Calculated properties

| formula | space group | system | method | remark | formation energy [eV per atom] | expt. |
|---|---|---|---|---|---|---|
| Fe₃Co₃Pb₂C₂ | Pmmm | - | LDA | doubtful: it includes the strain energy of another functional's geometry | 0.12 | - |
| ScSbSe2Te | R3m | - | SevenNet-l3i5+D3(BJ) (machine-learned potential) | - | -0.84 | - |
| FeNi | R-3m | - | r²SCAN | doubtful: it includes the strain energy of another functional's geometry | 0.01 | - |
| ordered PtSi₀.₂₅Ge₀.₇₅ | Pm | - | MACE-MPA-0 (machine-learned potential) | - | -0.53 | - |
| TbNi₉Al₂ | I4₁/amd | - | PBE | - | -0.39 | - |
| RuSbBr₆ | P-31m | - | PBE+D3(BJ) | - | -0.61 | - |
| W3ReSe2Te6 | Pm | - | LDA | doubtful: it includes the strain energy of another functional's geometry | -0.12 | - |
| ordered Mg₀.₅Zn₀.₅O | Cm | ordered Cm structure with 50% unlike-atom pairs | LDA | doubtful: it includes the strain energy of another functional's geometry | -2.29 | - |
| BaSrHfNbO6 | Pmmm | - | PBE | - | -3.06 | - |
| ordered Al₀.₂₅In₀.₇₅P | P-43m | - | PBE | - | -0.33 | - |
| AsSc₃SeTe₅ | Cm | - | LDA | - | -0.92 | - |
| W₃NbGeSi₇ | Cm | - | PET-OMat-S (machine-learned potential) | - | -0.32 | - |
| Cd₂LiGe | F-43m | - | PBEsol | - | -0.06 | - |
| cadmium metastannate (CdSnO₃) | C2/m | - | PBEsol | - | -1.42 | - |
| Na₃FeTi₇O₁₇ | Cm | - | PBE+U | - | -3.13 | - |
| TiNbVSi₆ | P2 | - | LDA | doubtful: it includes the strain energy of another functional's geometry | -0.60 | - |
| SbTlSe2 | R-3m | - | PET-OMat-S (machine-learned potential) | - | -0.36 | - |
| SrLaInO4 | I4mm | - | r²SCAN+rVV10 | doubtful: it includes the strain energy of another functional's geometry | -2.87 | - |
| PbSi₂CGe₂ | P3m1 | - | RPBE | doubtful: it includes the strain energy of another functional's geometry | 0.34 | - |
| ZrPCl | P3m1 | - | PBE+D3(BJ) | - | -1.19 | - |
| ordered Al₀.₆In₀.₄As₀.₆Sb₀.₄ | Cm | - | PET-OMAD-S (machine-learned potential) | - | -0.21 | - |
| ordered Al₀.₆₂₅In₀.₁₂₅Ga₀.₂₅P₀.₂₅As₀.₇₅ | Pm | - | PET-MAD-S 1.6 (machine-learned potential) | - | -0.56 | - |
| Mo2NiCo | P3m1 | - | r²SCAN | - | 0.30 | - |
| ordered Mg₀.₂₅Hg₀.₂₅Zn₀.₅O | Pm | - | PBEsol | - | -1.45 | - |
| 3C-carborundum | F-43m | - | PBEsol | - | -0.27 | formation enthalpy -65.3 kJ/mol, or -0.338 eV/atom (β, cubic, 298 K) |
| MnCo4Ni3 | P-4m2 | - | PBE | - | 0.01 | - |
| Cu₄SnN₄ | P-43m | - | PBE | - | 0.76 | - |
| FeIr₂In₇ | Fmm2 | - | PBE | - | -0.04 | - |
| HfNbO₄ | Pc | - | PBE | - | -2.91 | - |
| In3GaP3Bi | Pmm2 | - | r²SCAN | doubtful: it includes the strain energy of another functional's geometry | -0.24 | - |
| Ga6N2As3Sb | P3m1 | - | PET-MAD-S 1.6 (machine-learned potential) | - | -0.11 | - |
| CdSnSSe | P4/mmm | - | PET-MAD-S 1.6 (machine-learned potential) | - | -0.53 | - |